Computed values

Crystal  Case  Method  Remark  Result
otherwise bare GaN(10-10)  reaction H2(g) + Cl* → H* + HCl(g) (exchange with a surface group; the molecule's H atom bonds to the surface group's Cl atom, and the rest of the molecule stays on the surface) at a surface Ga atom, with an H-terminated N neighbour, 1.32 nm² supercell  r²SCAN+rVV10  -  zero-point correction to E_ads before reaction 0.11 eV; zero-point energy correction to the reaction energy from the separated reactants to the separated products 0.07 eV
InF3(01-12)  ligand transfer F* + TiCl4 → Cl* + TiFCl3, which hands Cl to a top In atom (originally bonded to 6 F; already with 1 Cl in place of as many F), 1.17 nm² cell  r²SCAN+rVV10  -  ΔZPE of adsorption before reaction 0.05 eV; zero-point energy correction to the reaction energy, from separated reactants to separated products 0.00 eV
bare Si0.5Ge0.5(100) surface, buckled-dimer p(2×2) phase  etch step SF4(g) → F (on 1 Si) + SF3 (on 1 Ge) (SF4 breaking its S-F bond), supercell cross-section 1.22 nm²  r²SCAN+rVV10  one random arrangement of the alloy  ΔZPE for reactant adsorption 0.01 eV; ΔZPE of reaction, from isolated reactants to product 0.00 eV
fluorinated β-Ga2O3(010) with 11.6 F/nm²  ligand transfer F* + BCl3 → Cl* + BFCl2, which hands Cl to a top Ga atom (originally bonded to 3 F and 2 O), 1.37 nm^2 surface supercell  r²SCAN+rVV10  the surface is metastable, as it has a lower form  ΔZPE of adsorption before reaction 0.04 eV
clean AlN(000-1) surface with aluminum adatoms in a (2×2) arrangement  reaction AsH3(g) → AsH2* + H* (dissociative adsorption; AsH2 goes to the Al adatom and H to the N rest atom) at an adatom and the nearest rest atom (bare Al and bare N), periodic surface cell, 1.00 nm²  r²SCAN+rVV10  -  zero-point correction to E_ads before reaction 0.06 eV; ΔZPE of reaction (separated reactants → product) 0.13 eV
clean GaSb (110)  reaction NH2N(CH3)2(g) → NH2* + N(CH3)2* (dissociative adsorption; NH2 goes to the Sb atom and N(CH3)2 to the Ga atom) at two bonded surface atoms (bare Ga and bare Sb), periodic surface cell, 1.58 nm²  r²SCAN+rVV10  -  zero-point correction to E_ads before reaction 0.08 eV; ΔZPE of reaction (separated reactants → product) -0.01 eV
Si(111)-(2×2) with adatoms, clean  reaction GeCl4(g) → GeCl3* + Cl* (dissociative adsorption; GeCl3 goes to the Si rest atom and Cl to the Si adatom) at an adatom and the nearest rest atom (bare Si and bare Si), slab area 1.54 nm² per cell  r²SCAN+rVV10  -  zero-point correction to the adsorption energy of the unreacted molecule 0.01 eV; ΔZPE of reaction from the separated reactants to the product 0.05 eV
Rh(111) surface, no adsorbates or surface termination groups  reaction BH3 → BH2* + H* (dissociative adsorption), periodic surface cell, 0.99 nm²  r²SCAN+rVV10  r2SCAN+rVV10's magnetism here may be an artefact  zero-point correction to E_ads before reaction 0.01 eV
β-phase Si3N4(0001) at coverages of 6.0 NH2 nm⁻² and 6.0 NH nm⁻²  reaction N-H* + In(acac)3 → N-In(acac)2* + Hacac (first ligand exchange), slab area 1.50 nm² per cell  r²SCAN+rVV10  -  zero-point correction to the adsorption energy of the unreacted molecule 0.04 eV; zero-point energy correction to the reaction energy (separated reactants to separated products) 0.00 eV
H-covered Ge(001)-2×1  reaction GeH2(g) + H* → GeH3* (insertion in a surface bond) at a surface Sn atom next to Ge, 2.56 nm² cell  r²SCAN+rVV10  -  zero-point correction to E_ads before reaction 0.09 eV; ΔZPE of reaction (separated reactants → product) 0.16 eV
hydroxylated wz-ZnO(10-10) surface bearing 3.0 terminal and 3.0 bridging OH plus 3.0 H2O per nm²  reaction O-H* + ZrCp(NMe2)3 → O-Zr(C5H5)(NMe2)2* + HNMe2 (first ligand exchange), periodic surface cell, 1.34 nm²  r²SCAN+rVV10  -  zero-point correction to E_ads before reaction 0.02 eV; zero-point energy correction to the reaction energy from the separated reactants to the separated products 0.03 eV
non-crystalline SiO2 bearing 4.1 surface OH groups per nm²  reaction (O)2Al(OiPr)* + H2O → (O)2Al(OH)* + iPrOH (co-reactant's ligand exchange; following O-H* + AlMe2(OiPr) → O-AlMe(OiPr)* + CH4 and then O-H* + O-AlMe(OiPr)* → (O)2Al(OiPr)* + CH4; the grafted Al is bonded to two O, one OH and one Si of the surface), slab area 1.45 nm² per cell  r²SCAN+rVV10  includes a rearrangement of the surface; one patch of a glass that a learned potential made  zero-point correction to the adsorption energy of the unreacted molecule 0.09 eV
diamond(111) fully capped with H (one H per top C, 1.0 ML)  etch step (*C)3CH + HCl(g) → (*C)3CCl + H2(g) (HCl replacing H), supercell cross-section 0.88 nm²  r²SCAN+rVV10  -  ΔZPE for reactant adsorption 0 eV; zero-point energy correction to the reaction energy from separated reactants to separated products -0.21 eV
noncrystalline Ta2O5 surface with 4.7 OH per 100 Å²  etch step *Ta + *OH + HBr(g) → *Ta-Br + H2O(g) (HBr turning OH into H2O), initial-state d(Ta–O) = 1.86, 1.90, 1.93, 1.97, 2.16, 2.17 Å, 1.27 nm² surface cell  r²SCAN+rVV10  one patch of a glass that a learned potential made; the surface is metastable, as it has a lower form  ΔZPE for reactant adsorption 0.03 eV; zero-point energy correction to the reaction energy from separated reactants to separated products 0.07 eV